Calculated properties

Crystal, Space group, System, Method, Remark, Result
hexagonal La2O3, -, "Y on the La site complexed with an O self-interstitial (Y_La–O_i), charge 0, on the O site with 6 La at 2.73 Å, atom: Y with 7 O at 2.21 to 3.06 Å, part of the defect", r2SCAN ΔSCF, "such values missed their lab check, which had only other elements", Y 3d core-level shift with respect to Y_La in the 0 charge state -0.14 eV; initial-state contribution to the Y 3d core-level shift relative to substitutional Y on the La site in charge state 0 -0.17 eV; final-state screening term in ΔE_B(Y 3d) relative to Y_La(q = 0) 0.03 eV
cubic Y2O3, "Ia-3, no. 206", "Ge on the Y site complexed with an O vacancy (GeY–VO), charge -3, on the Y site with 6 O at 2.25 to 2.33 Å, atom: Y with 5 O at 2.26 to 2.33 Å and 1 Ge at 2.81 Å, 2.4 Å from the defect", HSE06 ΔSCF on r2SCAN geometries, "such values missed their lab check, which had only other elements", Y 3d XPS chemical shift vs. the equivalent site in the defect-free crystal -1.50 eV; Y 3d binding energy minus its site-averaged value in the defect-free lattice -1.42 eV
ordered Hf0.5Zr0.5O2, "Pc, no. 7", "Ta on the Hf site complexed with Y on the Hf site (TaHf–YHf), polar orthorhombic phase, Hf and Zr in alternate (001) planes, charge 0, atom: Y with 7 O at 2.15 to 2.35 Å, part of the defect", HSE06 ΔSCF on r2SCAN geometries, "such values missed their lab check, which had only other elements", Y 3d core-level shift with respect to Y_Hf in the -1 charge state 0.24 eV